Simulation summary

1. W₂Co₃Cu (R3̄m): HSE06 (remark: doubtful: the cells may be in different spin or electronic states, so their differences needn't come from the stated change) lowest optical-branch frequency at the BZ center (negative for an imaginary mode) 109.4 cm⁻¹
2. CsPdBr₃ (C2/m), +4.5% biaxial strain in the (100) plane: PBEsol lowest optical-branch frequency at the BZ center (negative for an imaginary mode) 10.02 cm⁻¹
3. Cs₂Bi₂O₅ (P1): r2SCAN (remark: doubtful: this method may have relaxed the cell to another structure than the given one) lowest optical-branch frequency at the BZ center (negative for an imaginary mode) 47.81 cm⁻¹, ε_∞ (isotropic average) 3.656
4. CaIrCuZn (R3m): MACE-MPA-0 (machine-learned potential) lowest optical-branch frequency at the BZ center (negative for an imaginary mode) 70.07 cm⁻¹
5. α-iron disilicide, -1.6% biaxial strain in the (001) plane: HSE06 lowest optical-branch frequency at the BZ center (negative for an imaginary mode) 239.8 cm⁻¹
6. PtV₂Si₂ (P4/mbm): PBEsol lowest optical-branch frequency at the BZ center (negative for an imaginary mode) 87.19 cm⁻¹, ρ_ph(300 K) in the ab plane 64.05 μΩ-cm, phonon resistivity ρ_ph parallel to c at T = 300 K 49.45 μΩ-cm, electron-phonon coupling parameter 0.422, 300 K electron mean free path 3.344 nm
7. Ta₅MoCN₅ (P3m1): PBEsol lowest optical-branch frequency at the BZ center (negative for an imaginary mode) 69.05 cm⁻¹, ρ_ph(300 K) in the ab plane 26.95 μΩ-cm, phonon resistivity ρ_ph parallel to c at T = 300 K 3866 μΩ-cm, electron-phonon coupling parameter 0.320, 300 K electron mean free path 6.392 nm
8. Bi2Te2Se (P21/m): PBEsol lowest optical-branch frequency at the BZ center (negative for an imaginary mode) 25.62 cm⁻¹, isotropic average of the lattice thermal conductivity tensor at 300 K 0.782 W/m·K, mean κ_lat of the monoisotopic crystal at T = 300 K 0.785 W/m·K; vs experiment: Bi2Te2Se (R-3m): thermal conductivity = 1.56 W/(m K) (total, zero Seebeck coefficient)
9. Ag₂GaAlS₄ (I4̄): PET-OMat-S+D3(BJ) (machine-learned potential) lowest optical-branch frequency at the BZ center (negative for an imaginary mode) 29.14 cm⁻¹, isotropic average of the lattice thermal conductivity tensor at 300 K 0.953 W/m·K, lattice thermal conductivity perpendicular to the c axis at 300 K 1.026 W/m·K, lattice contribution to the c-axis thermal conductivity at 300 K 0.808 W/m·K, mean κ_lat of the monoisotopic crystal at T = 300 K 0.956 W/m·K
10. Si₂CN₄ (Aea2), +1.2% uniaxial strain along [100]: HSE06 lowest optical-branch frequency at the BZ center (negative for an imaginary mode) 105.6 cm⁻¹
11. CaIrRh (Imma): HSE06 lowest optical-branch frequency at the BZ center (negative for an imaginary mode) 47.73 cm⁻¹
12. Sr₃InO (Pm3̄m), -2% biaxial strain in the (001) plane: HSE06 lowest optical-branch frequency at the BZ center (negative for an imaginary mode) 78.97 cm⁻¹
13. TiZrPtS6 (P3m1): HSE06+D3(BJ) lowest optical-branch frequency at the BZ center (negative for an imaginary mode) 35.49 cm⁻¹
14. Ba₂SrAu (Amm2): MACE-MPA-0 (machine-learned potential) lowest optical-branch frequency at the BZ center (negative for an imaginary mode) 38.05 cm⁻¹
15. LaRh₂Si₂N (I4/mmm), +3% biaxial strain in the (100) plane: PBEsol lowest optical-branch frequency at the BZ center (negative for an imaginary mode) 95.13 cm⁻¹
16. Rb₂AuH₅ (I4mm): HISS+SOC lowest optical-branch frequency at the BZ center (negative for an imaginary mode) 62.58 cm⁻¹